Calculated properties

Rh-Pt compound RhPt in I41/amd, #141 by PET-OMat-S (machine-learned potential) => mean atomic volume 14.8 Å³ per atom
Ta-Ni-Al compound Ta4NiAl in I422, #97 by r2SCAN+rVV10 => mean atomic volume 16.1 Å³ per atom
Sc2SbTe in R-3m, #166 by PBEsol => mean atomic volume 24.5 Å³ per atom
Li6BiSb (lithium bismuth antimonide) in P4/mmm, #123 by r2SCAN => mean atomic volume 18.0 Å³ per atom
Ag2CdSiSSe3 in Cm, #8, -1% biaxial strain in the (001) plane by r2SCAN => mean atomic volume 24.6 Å³ per atom
In4NPAs2 in P-42m, #111 by GFN1-xTB (tight binding) => mean atomic volume 24.4 Å³ per atom
Ta-Pt compound Ta4Pt3 in P6/mmm, #191 by MS-PBEl => mean atomic volume 16.5 Å³ per atom
BSi2As in I-42d, #122, -0.5% biaxial strain in the (100) plane by r2SCAN+SOC => mean atomic volume 16.1 Å³ per atom
Ti-Rh-Al compound Ti2RhAl5 in Cmmm, #65 by optB88-vdW => mean atomic volume 15.3 Å³ per atom
NaK4NBr2 in R-3m, #166 by r2SCAN => mean atomic volume 30.9 Å³ per atom
LuInOSe2 in P4/nmm, #129 by r2SCAN+D3(BJ)-ATM => mean atomic volume 20.4 Å³ per atom
Hf-Nb-Mn compound HfNb2Mn in Immm, #71 by PBEsol => mean atomic volume 16.4 Å³ per atom